fct PtCo / r2SCAN meta-GGA / transport spin polarization (negative if minority spins dominate) 37 % / smallest unscreened plasma frequency for any polarisation direction 6.38 eV / ħω_p (largest principal component) 7.26 eV / resistivity–mean free path product 7.3 10⁻¹⁶ Ω m² / ρλ along the best axis 6.7 10⁻¹⁶ Ω m² / ρ_0λ along the worst transport axis 9.1 10⁻¹⁶ Ω m²
MgCaPCl (0001) (P3̄m1, trigonal) / r2SCAN meta-GGA / E_vac − E_VBM 5.8 eV
HgMg₃O₂F₄ (Cmcm, orthorhombic) / HSE06 hybrid DFT / computed band gap 5.5 eV
Co₄LaB (P6/mmm, hexagonal), compare: mixture / DFT (PBEsol) / PBEsol equilibrium volume 12.43 Å³/atom / PBEsol formation enthalpy ΔH_f at 0 K -0.219 eV per atom / maximum local magnetic moment (PBEsol) 1.59 μB
PdCd₇Ag₁₆Si₈Se₂₄S₈ (Cm, monoclinic) / HSEsol / computed band gap 0.9 eV
CdNi₄Pr (F4̄3m, cubic) / r2SCAN meta-GGA / modulus of rigidity 55 GPa / E-modulus 144 GPa
FeMn₄BaGe₂Sb (P4/mmm, tetragonal) / r2SCAN meta-GGA (remark: the magnetic order is undecided) / total magnetic moment per atom 0.0 μB/atom
Ni3Ga3Si4 (Im-3m) / r2SCAN meta-GGA / mean atomic volume 13 Å³/atom